We ran r²SCAN on Mn2CrNbO6 (R3) and found that its magnetization M is 0.00 μB per atom. We ran PBE on BiTh2O5 (C2/m) and found that its magnetization M is 0.00 μB per atom. We ran r²SCAN on Sr2La2Fe4O11 (Amm2) and found that its magnetization M is 0.00 μB per atom. We ran r²SCAN+U on Fe7O12 (R-3) and found that its magnetization M is 0.11 μB per atom.